Calculated properties

compound, symmetry, method, remark, energy of mixing from In3P2As and In3P2Sb in the C2221 structure [meV/atom]
In6P4SbAs, "C2, monoclinic", r2SCAN, doubtful: it includes the strain energy of another functional's geometry, 5.050